First-principles data

Task: estimate the MACE-MPA-0 (machine-learned potential) result for Zn₂Cr₃O₈ (space group C2/m).
Answer: volume 11.1 Å³ per atom

Task: estimate the HSE result for CoPtNi2 (space group I4/mmm).
Answer: net magnetization 1.04 μB/atom